DFT results

According to HSE06 on r2SCAN geometries, an O vacancy (charge +1; the missing O was bonded to 2 In and 2 Zn; nearest metals Zn at 1.8 Å, In at 2.0 Å, Zn at 2.1 Å, In at 2.4 Å and Ga at 3.4 Å) in a-InGaZnO4 model prepared by cooling at 270 K/ps (remark: not checked against measurements; a learned potential made the glass; it may ionize in a larger cell; this form is never the stable one in HSE06) has a standard deviation of the whole ESR pattern from In, Ga and H hyperfine splittings of 264.2 mT, a standard deviation of the whole ESR pattern from In, Ga and H hyperfine splittings (without the nucleus that adds most) of 34.8 mT and a participation ratio of the spin (as a share of a cell of about 170 atoms) of 0.067.